Simulation summary

r²SCAN+rVV10 shifted to the HSE06 gap run on C6H2CdN2O4 [P2_1/c] finished: n(0) = 1.82, ε∞ = 3.32, refractive index at 589 nm = 1.87, static electronic birefringence = 0.289, Δn at 589 nm = 0.322, Vd = 24
r2SCAN run on Ca3Zn2In4 intermetallic [C2/m] finished: ε2 at 3 eV excluding the intraband (Drude) term = 14, ε2 at 5 eV excluding the intraband (Drude) term = 4.4
r2SCAN run on HfCoGa intermetallic [P-62m] finished: average Bader volume of Hf = 13.6 Å^3, average Bader volume of Co = 15.9 Å^3, average Bader volume of Ga = 15.7 Å^3
r2SCAN run on palladium bismuth arsenide Pd4BiAs [P2_1/m] finished: ε2 at 3 eV excluding the intraband (Drude) term = 11, ε2 at 5 eV excluding the intraband (Drude) term = 7.5
r2SCAN run on rubidium strontium iridium oxide Rb3Sr3IrO8 [R-3m] finished: Sr 4d PDOS at EF (states/eV/Sr atom) = 0.031, Ir 5d PDOS at EF (states/eV/Ir atom) = 1.71, O 2p PDOS at EF (states/eV/O atom) = 0.71
r2SCAN run on Hf4CO [P2_1/c] finished: electronic DOS at the Fermi energy = 0.31 per eV per atom
r2SCAN run on V5Ni4Pt intermetallic [P4/mmm] finished: DOS at the Fermi level (SOC included) = 0.80 per eV per atom, cohesive energy including spin-orbit coupling = 4.89 eV per atom
r2SCAN run on HfPd8Ga2 intermetallic [C2/m] finished: average Bader volume of Hf = 12.5 Å^3, average Bader volume of Pd = 16.5 Å^3, average Bader volume of Ga = 11.6 Å^3